DFT results

r2SCAN gives missing O atom with H added, near the boundary of amorphous HfO₂ on amorphous SiO₂ (model 2) (1.0 Å into the amorphous HfO2 from interface 1) (remark: one site in one model; a metastable level in HSE06; the passivant doesn't stay bonded at the defect; its depth differs with its charge; the same calculation in HSE06 missed its lab check) a (+2/+1) charge transition level above the a-HfO₂ VBM of 0.85 eV.

r2SCAN on HSE06 geometries predicts that the vacancy–Y complex (V_{Al}–Y_{Al}) in sapphire (Al₂O₃) (charge 0, spin 1/2, about C1 symmetry, nucleus: O with 3 Al at 1.87 to 1.98 Å, with the most spin) (remark: a lower, rearranged state exists) has an oxygen-17 quadrupole coupling constant (QCC) of -11.3 MHz and a Voronoi spin population of the atom of 0.714 electrons.

rev-vdW-DF2 gives the CoSi₂(111) surface reaction CoCl₂* → CoCl* + Cl* (Si-terminated slab, 16.1 at./nm² of preadsorbed Si) (1.12 nm² cell) (remark: this method missed its lab check on clean surfaces' barriers) an Ea,rev (from separately adsorbed products) of 0.97 eV, an energy of the activated complex relative to the reactant in the gas phase of -2.66 eV and a change in transition-state energy from the clean surface, with both energies relative to the gas of 0.66 eV.

r2SCAN predicts that an O atom (bonded to 3 Ga; 3.45 Å from the defect) at an O vacancy holding one H (charge +1; as H on metal; the missing O was bonded to 3 Ga; nearest metals Ga at 1.9 Å, Ga at 2.0 Å, Ga at 2.3 Å, Ga at 3.4 Å and Ga at 3.4 Å) in non-crystalline Ga-Zn oxide of metal composition Ga:Zn = 5:1 (remark: such values missed their lab check; a learned potential made the glass) has a C_Q (e²qQ/h) of ¹⁷O of 5.27 MHz and an EFG asymmetry parameter η of 0.18.

r2SCAN predicts that the H–In complex (Hᵢ–In_{Zn}) in zinc-blende ZnSe (charge 0, atom: In with 1 H at 1.81 Å and 4 Se at 2.63 to 2.84 Å, part of the defect) has an In Bader charge q (ground state) of 1.17 e.

HSE06-D3(BJ)//r2SCAN+rVV10 with a ωB97M-V cluster correction gives the etch step (*Ge)2(*SiH)Ge• + CH3Cl(g) → (*Ge)2(*SiH)GeCl + CH3(g) (the dangling bond taking Cl from CH3Cl) on hydrogen-passivated Si₀.₅Ge₀.₅(100)-2×1 surface with a single H bonded to every dimer atom (1.22 nm² cell) (remark: r2SCAN+rVV10 missed its lab check on barriers; one random arrangement of the alloy; semilocal DFT tends to lower or remove radicals' barriers) a ΔE‡ relative to the adsorbed reactants of 0.86 eV, a ΔE‡ measured from the separated reactants of 0.58 eV, a transition-state energy relative to the adsorbed products of 0.65 eV and an overall reaction barrier, taken as the greatest climb from any state to a later one on the energy profile including desorption of 0.86 eV.

r2SCAN gives F on O's site next to W on In's site in InGaZnO4 (P2/m) (with its cations ordered, on the In site with 6 O neighbours at a mean 2.19 Å and the O site with 1 Ga + 3 In neighbours at a mean 2.15 Å, net spin 1 μB at charge +3 and 2 μB at charge +2) (remark: the pair isn't bound at some charges; from an extrapolated curve; such values missed their lab check) a structural relaxation energy of the q = +2 state from the atomic positions of the q = +3 state of 0.87 eV and a SHR in charge state +2, from the geometry of charge state +3 of 32.

r2SCAN on r2SCAN+rVV10 geometries predicts that a surface Ta atom (bonded to 10 Ta, and to 2 C and Mo of the adsorbate; 0.1 Å above the adsorbate-free surface's top heavy atom) beside the adsorbed product of the step Mo(CO)6 → Mo(CO)5* + CO* on bare Ta(110) (coverage 0.81 per nm²) (remark: the product may have lower forms) has a ground-state q_Bader(Ta) of 0.68 e and a Q_Bader of Ta (final state, incl. core-hole charge) of -0.06 e.

PBE0-D3(BJ)//ωB97X-D3(BJ) gives the gas-phase reaction Ru(C2H5)Cp(CO)2 + SiCl(OSiH3)3 → Ru(C2H5)Cl(CO)2 + Si(OSiH3)3(cyclo[CHCHCHCHCH]) (second reactant: a molecular model of a chloride; surface modeled: silica) (remark: not checked against measurements) a ΔHr(T = 298 K) of 159.6 kJ/mol.

harmonic transition-state theory on r2SCAN+rVV10//rev-vdW-DF2 predicts that the surface step Rh(CH₂CHCH₂)(CO)(ads) → Rh(CO)(ads) + CH₂CHCH₂(ads) on Al/Rh-terminated RhAl(110) with a preadsorbed AlCl coverage of 4.9 nm⁻² (1.01 nm² cell) (remark: the same calculation in rev-vdW-DF2 missed its lab check on clean surfaces' barriers) has a log10 of the reverse rate coefficient in s⁻¹ per surface site at 300 °C, for unit coverages of the reacting species of 3.7.

LAK on r2SCAN geometries predicts that an O atom (bonded to 2 In and 1 Zn at 1.85 to 2.16 Å) in amorphous In-Ga-Zn oxide (In:Ga:Zn = 2:3:1) (defect-free, quenched sample 6) (remark: such values missed their lab check; a learned potential made the glass) has a C_Q (e²qQ/h) of ¹⁷O of 4.77 MHz.

r2SCAN on HSE06 geometries gives Tc on Zr's site in monoclinic ZrO2 (P21/c) (charge +2, spin 1/2, about C1 symmetry, nucleus: O with 1 Tc at 1.86 Å and 2 Zr at 2.26 to 2.29 Å, 1.86 Å from the atom with the most spin) (remark: in a test radical the isotropic part was over 25% off the all-electron value) an a_iso(¹⁷O) of -6.17 MHz and an A_dip(¹⁷O) (A∥ = A_iso + 2A_dip) of -12.6 MHz.